Computed values

With PET-OMat-S (machine-learned potential), we obtain for Ga2 Mg1 Sr1 Zn1 (I-4m2) (P = 2 GPa) a min. optical phonon freq. at Γ (imag. as negative) of 88.66 cm^-1.

With mBEEF, we obtain for Mo1 Ru1 Ti2 (Fm-3m) a mean density of states in a window of roughly ±0.2 eV centred on E_F of 0.943 states/eV per atom and a mean Fermi speed of 4.779 10⁵ m/s.

Calculations on Ag1 B1 Ge1 O4 (I-4) with r²SCAN yield a m_e* of 0.40 m_0.

With r2SCAN0, we obtain for Be1 Hg2 S1 Te2 (P63mc) a calculated minimum direct band gap of 0.702 eV.

With PBEsol+DMFT, we obtain for TiGaAl (P-6m2) (on the lattice of ScGaAl) a highest long-lived on-site d-electron moment in the paramagnetic (PM) phase of 0.304 Bohr magnetons, a max. instantaneous d moment of 1.712 Bohr magnetons and a mass enhancement m*/m of 1.285.

With LDA+SOC, we obtain for β-RbCuC2 a min. optical phonon freq. at Γ (imag. as negative) of 39.94 cm^-1.

With mBJ, we obtain for Mg5SSe4 (I4/mmm) (+1.5% biaxial strain in the (001) plane, other dimensions held) a calculated minimum direct band gap of 2.973 eV.

Calculations on Al2 Ta3 (P4/mbm) with r2SCAN+rVV10 yield a calculated energy band gap of 0.00 eV.

Calculations on Pb2ZnS3 (Cmcm) with DFT-LDA yield an average volume per atom of 21.9 A^3/atom.

With r2SCAN+rVV10, we obtain for Ge2STe (R3m) a calculated energy band gap of 0.62 eV.

Calculations on Al1 Pd1 Si2 Sr1 (I-4m2) with SevenNet-0 (machine-learned potential) yield an average volume per atom of 19.2 A^3/atom.

Calculations on C1 Si1 (I212121) (P = 20 GPa) with r²SCAN yield a min. optical phonon freq. at Γ (imag. as negative) of 232.8 cm^-1.